Al₂PAs [#115] | GGA-PBE | elastic Debye temperature 448.4 K
barium titanium ruthenium oxide Ba₂TiRuO₆ [#38] | MACE-MPA-0 (machine-learned potential) (remark: without LO-TO splitting) | highest zone-center phonon frequency 576 cm⁻¹